With r2SCAN meta-GGA, we obtain for Al$_{2}$GaP$_{2}$As (Imm2, No. 44) an ε$_{s}$ of 10.

With SevenNet-l3i5 (machine-learned potential), we obtain for AgCuAs2S2 (Pmn21) (remark: without LO-TO splitting) an ω$_{max}$(Γ) of 353 1/cm.